Crystal; Space group; Case; Theory; Remark; Result; observed
CdHgMn2S4; P3m1; in the unit cell of CdHgZn2S4; optB88-vdW; -; net moment 1.25 μB per atom; -
In3Ga2AlAs6; P-4m2; +3.6% uniaxial strain along [100], other dimensions held; LDA; -; calculated band gap 0.00 eV; -
N2ScY; C2/m; -; LAK; doubtful; mean electron mass 0.23 electron masses; -
NbPt2S2Te4; P3m1; (0001) plane strained biaxially by +2%; PBE+D3(BJ); -; strain normal to the (0001) plane -2.586 %; -
HfNbSe8Sn2; Cm; -; PBE+D3(BJ); -; energy of formation -0.66 eV per atom; -
AgCo2Ni; P4mm; -; PET-OMat-S (machine-learned potential); -; energy of formation 0.19 eV per atom; -
GeSi3Ti3V; Pm; (010) plane strained biaxially by +2%; PBEsol; -; "longest distance from V to its first shell of neighbours 3.223 Å; strain normal to the (010) plane -1.948 %"; -
GeO4Si; P21/c; +0.5% [010] uniaxial strain; PBEsol; -; "hole mass (harmonic mean over directions) 1.278 m_e; energy relative to the unstrained cell 0.150 meV/atom; uniaxial stress, positive in tension 1.223 GPa"; -
CHf3N3Zr; I4mm; -; MACE-MPA-0 (machine-learned potential); -; energy of formation -1.65 eV per atom; -
C6Nb3Ta2Ti; Pm; -; PET-OMat-S (machine-learned potential); -; energy of formation -0.65 eV per atom; -
Mo3SnS4Se4; Pmm2; -0.75% biaxial strain in the (010) plane; PBE+D3(BJ); -; "density of states within about 0.4 eV of the Fermi level 0.240 states/eV per atom; mean in-plane stress, positive in tension -1.287 GPa"; -
Mn; Im-3m; at a pressure of 6 GPa; PBE; doubtful; net moment 0.75 μB per atom; -
HfTaSe4; -; sheet, +3% biaxial strain in its plane; PBE; -; work function 4.87 eV; -
Ni3PtSi4; Pm; +2.25% shear, axes [100] and [010]; LDA; -; density of states within about 0.2 eV of the Fermi level 0.306 states/eV per atom; -
HfZrO4; P-4m2; -; GW (G0W0 from PBE); -; calculated band gap 5.86 eV; -
wurtzite BP; P63mc; -; MACE-MPA-0+D3(BJ) (machine-learned potential); -; "shear modulus (Hill average) 103.9 GPa; Young's modulus (Hill average) 253.0 GPa; elastic constant C11 306.9 GPa; elastic constant C12 96.61 GPa; elastic constant C13 42.30 GPa; elastic constant C33 368.6 GPa"; BP (F-43m): shear modulus 136 GPa, Young's modulus 324 GPa